With r2SCAN, we obtain for MnFeNiSn [F$\bar{4}$3m] a 11 component of the elastic stiffness tensor in Voigt notation of 199 GPa, a 12 component of the elastic stiffness tensor in Voigt notation of 116 GPa and a 44 component of the elastic stiffness tensor in Voigt notation of 102 GPa.
Calculations on Mn$_{2}$NiSi [I$\bar{4}$m2] with r2SCAN yield an absorptive part of the interband relative permittivity at 0.5 eV of 31, an absorptive part of the interband relative permittivity at 0.75 eV of 31, an absorptive part of the interband relative permittivity at 1 eV of 31, an absorptive part of the interband relative permittivity at 1.25 eV of 30, an absorptive part of the interband relative permittivity at 1.5 eV of 26 and an absorptive part of the interband relative permittivity at 2 eV of 21.